Calculated properties

formula & symmetry & system & method & remark & result \\
\hline
a-Al2O3 (7.2 OH/nm²) & - & reaction O-H* + Mo(PhEt)2 → O-Mo(PhEt)(PhEt·H)* (Mo(PhEt)2 = bis(ethylbenzene)molybdenum) at a full inhibitor layer of acetic acid (bound by AcOH + OH* → C2H3O2* + H2O; 5.4 per nm²), lateral cell area: 1.11 nm² & optB88-vdW//r2SCAN+rVV10 & not checked against measurements; an unconfirmed saddle; one patch of a glass that a learned potential made; the reference layer relaxed to a lower form; the slab has a lower form & transition-state energy (relative to the separated reactants) 3.61 eV; activation barrier (from the adsorbed state) 4.62 eV; shift of the transition-state energy by the inhibitor (inhibited less uninhibited surface, each at its best site) 3.58 eV \\
electron-induced dipolar dissociation of gaseous AsF4 into F⁻ and AsF3⁺ & - & - & PBE0-D3(BJ)//ωB97X-D3(BJ) & not checked against measurements & thermochemical threshold energy at 0 K 10.49 eV \\
alpha-gallium(III) oxide & - & Sc-for-Ga substitution, atoms exchanged with reservoirs of the pure elements & HSE06 & a hybrid suits this metal reservoir poorly; not checked against measurements & formation energy with Fermi level in mid gap -4.12 eV; most stable charge with Fermi level in mid gap 0.00 e; formation energy with Fermi level at valence band top (charge 0) -4.12 eV \\
C (carbon) & No. 227 & Cu at a substitutional site, charge -2, spin 1/2, about Cs symmetry, nucleus: C with 4 C at 1.49 to 1.56 Å, 2.6 Å from the atom with the most spin, mean of 3 alike & PBEsol on HSE06 geometries & - & isotropic ¹³C hyperfine coupling a -9.71 MHz; axial ¹³C hyperfine coupling b (A∥ = a + 2b) 0.84 MHz; net spin on the atom (in its Voronoi cell) 0.003 electrons \\
aqueous cleavage of the Si-H bond of Si(OSiH3)(SiH3)(OH)-H (a cluster model of silicon with oxygen) by HF & - & with 3 extra explicit water molecules and 1 M etchant, via an associative route & r2SCAN-D4/SMD//B3LYP-D4 & this method missed its lab check & Gibbs energy of the reactant complex relative to the separated reactants (25 °C) 16.8 kJ/mol; Gibbs energy of the first transition state relative to the separated reactants (Si-F forms and 3 H transfers, 25 °C) 48.2 kJ/mol; Gibbs energy of the intermediate relative to the separated reactants (adduct, 25 °C) 20.7 kJ/mol; Gibbs energy of the second transition state relative to the separated reactants (Si-H breaks and 3 H transfers, 25 °C) 49.6 kJ/mol; Gibbs energy of the product complex relative to the separated reactants (25 °C) -89.5 kJ/mol \\
Ti at the fcc Rh Σ5 (310)[001] symmetric tilt GB & - & segregation site: most compressed Rh, boundary area per solute atom = 0.91 nm² & r²SCAN & this method missed its lab check & segregation energy from a substitutional site in bulk Rh (negative if bound) -0.18 eV \\
fully strained Al0.25Ga0.75N on (0001) GaN & - & N atom (bonded to 1 H at 1.01 Å and 3 Ga at 1.95 Å; bonded to the added H; 3.7 Å into the Al0.25Ga0.75N from the interface at the Ga face (0001) of GaN) at interstitial H (charge +1; 2.7 Å into the Al0.25Ga0.75N from the interface at the Ga face (0001) of GaN) in a stack & r2SCAN ΔSCF on HSE06 geometries & atoms' shifts narrowly missed their lab check; one small model of the interface; the alloy is an ordered stand-in; includes this model's interface dipole & core-level N 1s binding-energy shift (relative to the mean line inside the GaN without the defect) 1.20 eV \\
EtOH adsorbed on Si(100)-(2×1), with one Cl on each dimer atom & - & associative (non-dissociative) adsorption at 0.85 nm⁻² & CCSD(T)-corrected RPA+rSE//r2SCAN+rVV10 & not checked against measurements & adsorption energy (negative if bound) -0.24 eV \\
an isolated pair of neutral Sb and Ba atoms & - & lowest electronic state found, classical scattering by the repulsive part of the potential, by centre-of-mass energy & scalar-relativistic PBE0 & not checked against measurements & momentum-transfer cross section (at 100 eV) 6.32 Å²; momentum-transfer cross section (at 300 eV) 3.90 Å²; momentum-transfer cross section (at 1000 eV) 2.15 Å²; momentum-transfer cross section (at 3000 eV) 1.14 Å² \\
Ge substitutional at the Mo site of freestanding single-layer 2H-MoS2 & - & - & HSE06 & such values missed their lab check & transition level above valence band (+1/0) 0.31 eV; transition level below conduction band (+1/0) 1.91 eV; transition level relative to the vacuum level (+1/0) -6.06 eV; transition level above valence band (0/-1) 1.15 eV; transition level below conduction band (0/-1) 1.07 eV; transition level relative to the vacuum level (0/-1) -5.22 eV \\
InGaZnO4 (IGZO) & No. 10 & Li-for-Zn substitution paired with an O vacancy, Ga and Zn ordered in rows, charge 0, spin 1/2, on the O site with 3 In and 1 Zn at a mean 2.12 Å, about Cs symmetry, nucleus: Li with 4 O at 1.91 to 2.00 Å, part of the defect, 3.93 Å from the atom with the most spin & DD-PBE0 on HSE06 geometries & this charge is never the stable one & isotropic ⁷Li hyperfine coupling a 0.40 MHz; axial ⁷Li hyperfine coupling b (A∥ = a + 2b) 0.76 MHz; quadrupole coupling eQVzz/h of ⁷Li -0.15 MHz; net spin on the atom (in its Voronoi cell) 0.043 electrons \\
•C≡Si3 defect near the Al2O3/4H-SiC(0001) interface & - & 0.9 Å into the 4H-SiC from interface 2, the C face, (000-1), of 4H-SiC against Al2O3, total charge +1, reaction: among the atoms of C-H + H in a bond of the channel, a step that breaks C-Si, C-H and Al-H and forms C-H and C-Al & HISS & one path at one site in one model; the products have a lower arrangement; the same calculation in HSE06 missed its lab check & energy of the final state relative to the neutral dangling bond alone, H2 in the gas and a hole at the valence edge of 4H-SiC -1.85 eV \\
gaseous Rh(PF3)3⁺ & - & singlet, cation of: tris(trifluorophosphine)rhodium & ωB97X-D3(BJ) & - & Hirshfeld charge on the Rh atom 0.17 e; least positive Hirshfeld charge on one trifluorophosphine ligand 0.26 e; most positive Hirshfeld charge on one trifluorophosphine ligand 0.28 e \\
the gas-phase reaction GaMe2(O2CH) → GaHMe2 + CO2 & - & - & CCSD(T)//PBE0-D3(BJ) & not checked against measurements & reaction enthalpy at 298 K 115.6 kJ/mol \\
amorphous InGaZnO_x (In/Ga/Zn molar ratio 2/2/1) & - & O atom (bonded to 2 In and 1 Zn; 3.38 Å from the defect) at interstitial H (charge -1; as H on metal; nearest metals Ga at 1.6 Å, In at 2.5 Å, Zn at 3.3 Å, Zn at 3.3 Å and In at 3.3 Å) & LAK on r2SCAN geometries & such values missed their lab check; a learned potential made the glass; usually not the lowest form at this charge & quadrupole coupling C_Q of ¹⁷O 4.25 MHz \\
amorphous In-Ga-Zn oxide (In:Ga:Zn = 1:1:2) & - & Ga atom (neighbours O at 1.83, 1.84 and 1.92 Å; H at 1.60 Å; nearest metal Ga at 2.97 Å; 1.6 Å from the defect) at an O vacancy holding one H (charge +1; as H on metal; the missing O was bonded to 1 In, 1 Ga and 1 Zn; nearest metals Ga at 1.6 Å, In at 2.1 Å, Zn at 2.4 Å, Zn at 3.2 Å and Zn at 3.3 Å) & LAK ΔSCF on r2SCAN geometries & not checked against measurements; a learned potential made the glass; without the cell's charged background, about 0.2 eV higher per unit of positive charge & core-level Ga 2p binding-energy shift (relative to its element's mean in the defect-free film) 0.27 eV \\
HfZrO4 & Pc & N on O's site next to a vacancy of O, polar orthorhombic phase, Hf and Zr in alternate (001) planes, charge 0, spin 1/2, on the O site with 1 Hf and 2 Zr at a mean 2.11 Å and the O site with 2 Hf and 2 Zr at a mean 2.19 Å, about C1 symmetry, nucleus: O with 2 Zr at 2.14 to 2.16 Å and 2 Hf at 2.14 to 2.28 Å, 2.16 Å from the atom with the most spin & HSE06 & - & isotropic ¹⁷O hyperfine coupling a -15.0 MHz; axial ¹⁷O hyperfine coupling b (A∥ = a + 2b) -2.11 MHz; quadrupole coupling eQVzz/h of ¹⁷O -1.18 MHz; field-gradient asymmetry η 0.82; net spin on the atom (in its Voronoi cell) 0.015 electrons; net s spin on the atom (in its PAW sphere) 0.002 electrons \\
Si-terminated fluorite CoSi2(111) roughened by 0.25 monolayer of its own atoms on random lattice sites & - & ensemble average of 2 samples, bulk truncated with the top layer 0.77 Å above the next (Co) layer, lateral cell area 147 Å² & PBEsol + Boltzmann transport & the same calculation in r2SCAN missed its lab check on pure metals & diffuseness 1 - p of electron scattering (share of drift momentum lost, 0 if specular) 0.821; added resistivity times thickness per surface of a thick film 15.26 μΩ cm nm \\
amorphous InGaZnO_x (In/Ga/Zn molar ratio 3/1/1) & - & O atom (bonded to 3 In and 1 Ga; 3.44 Å from the defect) at an O vacancy (charge +2; the missing O was bonded to 2 In and 2 Zn; nearest metals In at 2.2 Å, In at 2.3 Å, Zn at 2.4 Å, Zn at 2.8 Å and Zn at 3.0 Å) & LAK on r2SCAN geometries & such values missed their lab check; a learned potential made the glass & quadrupole coupling C_Q of ¹⁷O -1.39 MHz \\
Ni/Si-terminated NiSi(111) with one Ni atom 0.3 Å below the surface replaced by Ru & - & unit cell with b < a < c & rev-vdW-DF2 & - & height of Ru above the clean surface's top atoms -0.16 Å; displacement of Ru from the lattice site 0.13 Å; distance from Ru to the nearest Si 2.30 Å; distance from Ru to the nearest Ni 2.70 Å; Bader charge of Ru -0.93 e; largest displacement of a host atom 0.15 Å \\
bare Cu(111) & - & tricarbonyl(trimethylenemethane)ruthenium adsorbed on a full inhibitor layer of benzotriazole (bound by benzotriazole → C6H4N3* + ½ H2; 4.7 per nm²), less one molecule per cell,, 1.48 nm² cell & transition-state theory on optB88-vdW//r2SCAN+rVV10 & not checked against measurements; with estimated vibrations & log10 of the rate constant of molecular desorption in s⁻¹ (150 °C) 10.1; log10 of the rate constant of molecular desorption in s⁻¹ (250 °C) 11.6; log10 of the rate constant of molecular desorption in s⁻¹ (350 °C) 12.5 \\
gas-phase reaction MoO2Br2 + SiH3NHSiH3 → MoO(N(SiH3)2)(OH)Br2 & - & second reactant: a molecular model of an imide bridge; surface modeled: silicon nitride & transition-state theory with Eckart tunneling on CCSD(T)//ωB97X-D3(BJ) & not checked against measurements; its basis overbinds saddles with such heavy atoms, so the barrier is probably too low & log10 of the rate constant in cm³ molecule⁻¹ s⁻¹ (100 °C, high-pressure limit) -30.1; log10 of the rate constant in cm³ molecule⁻¹ s⁻¹ (200 °C, high-pressure limit) -27.2; log10 of the rate constant in cm³ molecule⁻¹ s⁻¹ (300 °C, high-pressure limit) -25.2; log10 of the rate constant in cm³ molecule⁻¹ s⁻¹ (400 °C, high-pressure limit) -23.8 \\
hydroxylated m-ZrO2(-111) with 4.5 bridging OH/nm² & - & reaction O-H* + butanal → O-(butanal·H)*, lateral cell area: 1.33 nm² & r2SCAN+rVV10 & not checked against measurements & reaction energy (from the separated reactants to the adsorbed products) -0.67 eV \\
gas-phase dissociative electron attachment e⁻ + SnMe3I → SnMe2I + CH3⁻ & - & - & PBE0-D3(BJ)//ωB97X-D3(BJ) & not checked against measurements & thermochemical threshold energy at 0 K 2.87 eV \\
SiMe3(OH) adsorbed on bare C54-TiSi2(001) & - & associative (non-dissociative) adsorption at 0.64 nm⁻² & rev-vdW-DF2 & the thin slab distorts; the surface is metastable, as it has a lower form & shortest bond from adsorbate O to surface Ti 2.15 Å \\
AlTi2N & No. 194 & vacancy-assisted W migration, on the Al sublattice, in a pair with one Al vacancy & r²SCAN & - & Bader charge of W (in the lowest state) -2.20 e; magnetic moment of W (in the lowest state) 0.01 μB; relaxation volume (in the lowest state) -0.6 Å³; shortest W-Ti distance (in the lowest state) 2.80 Å; shortest W-Al distance (in the lowest state) 2.92 Å \\
gas-phase dissociative electron attachment e⁻ + GaMe(SMe) → Ga(SMe) + CH3⁻ & - & - & B2GP-PLYP-D3(BJ)//ωB97X-D3(BJ) & not checked against measurements & thermochemical threshold energy at 0 K 1.21 eV \\
the gas-phase reaction Cu(OiPr) → CuH + Me2CO & - & - & transition-state theory on PBE0-D3(BJ) & not checked against measurements & log10 of the high-pressure rate constant in s⁻¹ (200 °C) 2.0; log10 of the high-pressure rate constant in s⁻¹ (300 °C) 4.0; log10 of the high-pressure rate constant in s⁻¹ (400 °C) 5.4 \\
gas-phase reaction TiCl4(thf) → TiCl4 + THF & - & thf: tetrahydrofuran & a collision-limit estimate on CCSD(T)//PBE0-D3(BJ) & not checked against measurements & log10 of an upper bound on the high-pressure rate constant in s⁻¹ (200 °C) 11.5; log10 of an upper bound on the high-pressure rate constant in s⁻¹ (300 °C) 12.7 \\
t-phase Hf0.5Zr0.5O2 (space group P42/nmc) with 6.25 cation% Ce & - & film constrained in plane to the (001) net of the polar phase, biaxially strained by -2%, own lowest-energy orientation, alloy modeled by one Hf15Zr15Ce2O64 SQS & r2SCAN+rVV10 & not checked against measurements & theoretical band gap (counting any defect levels) 2.81 eV \\
reaction [Au(H2O)4]³⁺ + C2H3N3 ⇌ [Au(C2H3N3)(H2O)3]³⁺ + H2O in aqueous solution & - & ligand, in any protonation state: 1,2,4-triazole & PBE0-D3(BJ)/SMD//B3LYP-D4 with no outer waters & the same calculation in ωB97M-V/SMD missed its lab check; the method's mean absolute error on like measurements is 8.8 log units & log10 of the binding constant at 25 °C 17.0 \\
NaCl-type Al0.75Sc0.25N with 2.08% Zn and 2.08% Si substitution on the cation sublattice & - & fully relaxed Al34Sc12SiZnN48 supercell, one special quasi-random structure & HSE06 on r2SCAN+rVV10 geometries & the same calculation in r2SCAN+rVV10 missed its lab check & energy relative to the wurtzite phase 182.5 meV per formula unit \\